Simulation summary

* hexagonal Mg6PtBi2 (No. 189): r²SCAN stiffness coefficient c11 69.2 GPa, stiffness coefficient c12 32.0 GPa, stiffness coefficient c13 47.7 GPa, stiffness coefficient c33 54.2 GPa, stiffness coefficient c44 15.7 GPa
* tetragonal La2RuCu3Ge4 (No. 115): r²SCAN Drude plasma frequency 2.97 eV, root-mean-square Fermi velocity 3.70 ×10⁵ m/s, ρ0λ product 23.1 ×10⁻¹⁶ Ω m², minimum plasma energy ħω_p 2.52 eV, largest principal value of ωp 3.17 eV, ρλ product along the best axis 21.0 ×10⁻¹⁶ Ω m²
* rhombohedral La2Ni6B (No. 166): r²SCAN B 2p orbital occupancy per atom 2.8, band center ε_2p − EF of occupied B states -3.91 eV
* tetragonal ScGaAl2 (No. 123): r²SCAN Al 3p orbital occupancy per atom 2.1, band center ε_3p − EF of occupied Al states -3.88 eV
* La2Au3Ga4Ge (P-4m2): r²SCAN worst-axis ρ0λ 33.9 ×10⁻¹⁶ Ω m²
* monoclinic La2IrGa (No. 11): r²SCAN CIELAB lightness L* 72, redness (a*) 3, b* coordinate in CIELAB colour space 0.00, CIELAB chroma C* 3
* trigonal Pb2TeI2 (No. 164): r2SCAN+rVV10 shifted to the HSE06 gap refractive index in the long-wavelength limit 3.06, electronic part of the relative permittivity (εel) 9.33, n(589 nm) 3.64, birefringence in the long-wavelength limit 0.077, optical birefringence at 589 nm 0.171, photon energy hν at the 1 per micron onset of direct absorption 2.39 eV
* orthorhombic Ca5ScMg6 (No. 71): r²SCAN distance between the nearest scandium and magnesium atoms 3.20 Å, distance between the nearest calcium and magnesium atoms 3.32 Å
* tetragonal V3Cr2Au (No. 123): r²SCAN average spin moment per Cr atom including induced moments 1.84 μB
* hexagonal SrInSn (No. 187): r²SCAN N(EF) 0.39 per eV per atom
* hexagonal Y10Ga3Te3 (No. 189): r²SCAN CIELAB lightness L* 75, redness (a*) -4, b* coordinate in CIELAB colour space 6, CIELAB chroma C* 8
* tetragonal LaMg4Sn2 (No. 136): r²SCAN worst-axis ρ0λ 28.1 ×10⁻¹⁶ Ω m²